* tetragonal Mn4BC (space group I422): r2SCAN meta-GGA (remark: doubtful: the cell and its end members may not have kept one structure) mixing enthalpy with respect to I4/mcm Mn2B and I4/mcm Mn2C 93.79 meV per atom